At the transition-state theory on r2SCAN+rVV10 level, H2O adsorbed on a full inhibitor layer of trimethoxy(propyl)silane (bound by Si(nPr)(OMe)3 + H* → SiC5H13O2* + CH4O; 1.8 per nm²) on O-terminated TiN(111) with 1 ML O on the sites of the next N layer and H on 1/3 of the O atoms (at a gas pressure of 10 Pa, in a 1.62 nm² simulation cell) (remark: this method missed its lab check on layers' densities and losses) shows a log10 of the equilibrium fractional coverage by the intact molecule, ignoring reactions (250 °C) of -5.1. According to transition-state theory on r2SCAN+rVV10, HfCl4 adsorbed on a full inhibitor layer of CF3C2H4SH (bound by CF3C2H4SH → C3H4SF3* + ½ H2; 6.1 per nm²), less one molecule per cell, on bare (111) face of copper (at a gas pressure of 10 Pa, in a 1.48 nm² simulation cell) (remark: not checked against measurements; the reference layer relaxed to a lower form; with estimated vibrations) has a log10 of the equilibrium fractional coverage by the intact molecule, ignoring reactions (250 °C) of -9.2. At the transition-state theory on rev-vdW-DF2//r2SCAN+rVV10 level, H2 adsorbed on Si(100)-(2×1), with one H on each dimer atom, carrying the product of Mo(cht)(CO)3 → Mo(cht)(CO)2* + CO (1.18 nm² cell, gas at 10 Pa) (remark: not checked against measurements) shows a log10 of the equilibrium fractional coverage by the intact molecule, ignoring reactions (250 °C) of -7.3. At the transition-state theory on rev-vdW-DF2//r2SCAN+rVV10 level, bis(ethylbenzene)molybdenum adsorbed on bare (0001) face of cobalt (at a gas pressure of 10 Pa, in a 1.47 nm² simulation cell) (remark: this method missed its lab check on desorption; a structure isn't fully relaxed; the adsorbed molecule has a nearly broken bond) shows a log10 of the equilibrium fractional coverage by the intact molecule, ignoring reactions (250 °C) of 0.0. At the transition-state theory on HSE06-D3(BJ)//r2SCAN+rVV10 level, H2 adsorbed on AlN(0001), with NH2 on three in four of the top Al atoms and NH3 on the rest, carrying the product of Mo(MeCp)(CO)2(NO) → Mo(MeCp)(CO)(NO)* + CO (1.00 nm² cell, gas at 10 Pa) (remark: not checked against measurements; the polar slab has an unscreened field) shows a log10 of the equilibrium fractional coverage by the intact molecule, ignoring reactions (250 °C) of -6.8. According to transition-state theory on optB88-vdW//r2SCAN+rVV10, bis(ethylcyclopentadienyl)ruthenium adsorbed on a full inhibitor layer of aniline (bound by aniline → aniline*; 0.9 per nm²) on amorphous Al2O3 slab terminated by 7.2 F per nm² (at a gas pressure of 10 Pa, in a 1.11 nm² simulation cell) (remark: not checked against measurements; one patch of a glass that a learned potential made; the slab has a lower form; with estimated vibrations) has a log10 of the equilibrium fractional coverage by the intact molecule, ignoring reactions (250 °C) of -4.4. According to transition-state theory on ωB97M-V//r2SCAN+rVV10, bis(ethylcyclopentadienyl)ruthenium adsorbed on a full inhibitor layer of aniline (bound by aniline + OH* → C6H6N* + H2O; 4.6 per nm²), less one molecule per cell, on HfO2(-111) (monoclinic, hydroxylated, terminal OH 2.3/nm², bridging OH 2.3/nm²) (at a gas pressure of 10 Pa, in a 1.31 nm² simulation cell) (remark: not checked against measurements; with estimated vibrations) has a log10 of the equilibrium fractional coverage by the intact molecule, ignoring reactions (250 °C) of -6.1. According to transition-state theory on optB88-vdW//r2SCAN+rVV10, bis(ethylcyclopentadienyl)ruthenium adsorbed on a full inhibitor layer of butanethiol (bound by BuSH → C4H9S* + ½ H2; 5.3 per nm²), less one molecule per cell, on (2×1)-O/W(110) with 1/2 ML of O at 3-fold sites (at a gas pressure of 10 Pa, in a 1.70 nm² simulation cell) (remark: not checked against measurements; the reference layer relaxed to a lower form; with estimated vibrations) has a log10 of the equilibrium fractional coverage by the intact molecule, ignoring reactions (250 °C) of -6.3. At the transition-state theory on rev-vdW-DF2//r2SCAN+rVV10 level, tetraisopropoxohafnium adsorbed on a full inhibitor layer of (dimethylamino)trimethylsilane (bound by SiMe3(NMe2) → SiC5H14N* + ½ H2; 1.9 per nm²) on bare (0001) face of ruthenium (at a gas pressure of 10 Pa, in a 1.57 nm² simulation cell) (remark: not checked against measurements; with estimated vibrations) shows a log10 of the equilibrium fractional coverage by the intact molecule, ignoring reactions (250 °C) of -9.7. According to transition-state theory on optB88-vdW//r2SCAN+rVV10, HfCl4 adsorbed on a full inhibitor layer of bis(dimethylamino)dimethylsilane (bound by SiMe2(NMe2)2 + H* → SiC4H12N* + C2H7N; 2.0 per nm²) on amorphous MoO3 with 4.1 OH per nm² (a model of molybdenum's native oxide) (1.46 nm² cell, gas at 10 Pa) (remark: not checked against measurements; one patch of a glass that a learned potential made; with estimated vibrations) has a log10 of the equilibrium fractional coverage by the intact molecule, ignoring reactions (250 °C) of -2.2. According to transition-state theory on r2SCAN+rVV10, bis(ethylcyclopentadienyl)ruthenium adsorbed on a full inhibitor layer of phenylphosphonic acid (bound by PhPO3H2 + OH* → PC6H6O3* + H2O; 3.4 per nm²) on amorphous SiO2 with 4.1 OH per nm² (1.45 nm² cell, gas at 10 Pa) (remark: not checked against measurements; one patch of a glass that a learned potential made; the slab has a lower form; with estimated vibrations) has a log10 of the equilibrium fractional coverage by the intact molecule, ignoring reactions (250 °C) of -8.6. According to transition-state theory on rev-vdW-DF2//r2SCAN+rVV10, MoCl5 adsorbed on a full inhibitor layer of (dimethylamino)dimethyl(octyl)silane (bound by SiMe2(nOct)(NMe2) → SiC12H28N* + ½ H2; 2.6 per nm²), less one molecule per cell, on bare (110) face of molybdenum (at a gas pressure of 10 Pa, in a 1.54 nm² simulation cell) (remark: not checked against measurements; the inhibitors move aside, over an unknown barrier; with estimated vibrations) has a log10 of the equilibrium fractional coverage by the intact molecule, ignoring reactions (400 °C) of 0.0. According to transition-state theory on HSE06-D3(BJ)//r2SCAN+rVV10, MoCl5 adsorbed on hydroxylated hexagonal La2O3(0001), with 10.0 OH per nm² (1.20 nm² cell, gas at 10 Pa) (remark: not checked against measurements; includes a rearrangement of the surface; the slab has a lower form; the surface has many forms, and lower ones may exist) has a log10 of the equilibrium fractional coverage by the intact molecule, ignoring reactions (250 °C) of 0.0. At the transition-state theory on optB88-vdW//r2SCAN+rVV10 level, bis(ethylcyclopentadienyl)ruthenium adsorbed on β-Si3N4(0001) covered with Cl (6.0 nm⁻²) and NH (6.0 nm⁻²) (at a gas pressure of 10 Pa, in a 1.50 nm² simulation cell) (remark: not checked against measurements) shows a log10 of the equilibrium fractional coverage by the intact molecule, ignoring reactions (250 °C) of -6.6. At the transition-state theory on optB88-vdW//r2SCAN+rVV10 level, H2O adsorbed on a full inhibitor layer of aniline (bound by aniline + OH* → C6H6N* + H2O; 3.8 per nm²) on OH-terminated disordered RuO2 layer on Ru(0001) at 3.8 OH/nm², modelling native ruthenium oxide (at a gas pressure of 10 Pa, in a 1.57 nm² simulation cell) (remark: r2SCAN+rVV10 missed its lab check on layers' densities and losses; its electronic state is in doubt; one patch of a glass that a learned potential made) shows a log10 of the equilibrium fractional coverage by the intact molecule, ignoring reactions (250 °C) of -2.7. According to transition-state theory on r2SCAN+rVV10, MoO2Cl2 adsorbed on a full inhibitor layer of aniline (bound by aniline → C6H6N* + H*; 3.6 per nm²) on bare CoSi2(111), ending in a Si-Co-Si trilayer (1.10 nm² cell, gas at 10 Pa) (remark: not checked against measurements; with estimated vibrations) has a log10 of the equilibrium fractional coverage by the intact molecule, ignoring reactions (400 °C) of -8.8. At the transition-state theory on HSE06-D3(BJ)//r2SCAN+rVV10 level, (2,4-dimethylpentadienyl)(ethylcyclopentadienyl)ruthenium adsorbed on hydroxylated m-ZrO2(-111) with 4.5 bridging OH/nm² (at a gas pressure of 10 Pa, in a 1.33 nm² simulation cell) (remark: not checked against measurements) shows a log10 of the equilibrium fractional coverage by the intact molecule, ignoring reactions (250 °C) of -3.1. According to transition-state theory on optB88-vdW//r2SCAN+rVV10, H2 adsorbed on Cu2O(100) terminated by 5.6 bridging OH per nm² (native Cu oxide model) with the chemisorbed product of MoF6 at O-H*, namely O-MoF5*, after HF is eliminated (at a gas pressure of 10 Pa, in a 1.43 nm² simulation cell) (remark: not checked against measurements; the precursor's own reaction is doubtful) has a log10 of the equilibrium fractional coverage by the intact molecule, ignoring reactions (250 °C) of -7.5. According to transition-state theory on r2SCAN+rVV10, MoCl5 adsorbed on a full inhibitor layer of butylphosphonic acid (bound by BuPO3H2 → PC4H10O3* + ½ H2; 4.8 per nm²), less one molecule per cell, on bare Pt(111) (1.67 nm² cell, gas at 10 Pa) (remark: not checked against measurements; the reference layer relaxed to a lower form; with estimated vibrations) has a log10 of the equilibrium fractional coverage by the intact molecule, ignoring reactions (400 °C) of 0.0. According to transition-state theory on rev-vdW-DF2//r2SCAN+rVV10, H2 adsorbed on a-TiO2 with 4.1 OH nm⁻², bearing O-Ru(C5H5)* from O-H* + RuCp2 → O-Ru(C5H5)* + CpH (at a gas pressure of 10 Pa, in a 1.46 nm² simulation cell) (remark: not checked against measurements; includes a rearrangement of the surface; one patch of a glass that a learned potential made) has a log10 of the equilibrium fractional coverage by the intact molecule, ignoring reactions (250 °C) of -8.0.